DFT results

Calculations on $\mathrm{V_{Zr}}$ (q = 0) in ordered Hf$_{0.5}$Zr$_{0.5}$O$_2$ (P$\bar{4}$m2) (24-atom host supercell, chemical potentials taken from the elemental phases) with LDA (remark: doubtful: it includes the strain energy of another functional's geometry) yield an E$_{form}$ of 17.45 eV.